First-principles data

[transition-state theory on RPBE with r2SCAN+rVV10's prefactor] a single Cu adatom on Cu(100) with Pd in a quarter of its top layer (remark: not checked against measurements; the added element's arrangement is assumed; the prefactor is assumed, and may be tenfold off): site-exchange rate per path with a top-layer atom, 25 °C = 0.018 s⁻¹, site-exchange rate per path with a top-layer atom, 100 °C = 14 s⁻¹, site-exchange rate per path with a top-layer atom, 250 °C = 26000 s⁻¹, site-exchange rate per path with a top-layer atom, 400 °C = 1.7e+06 s⁻¹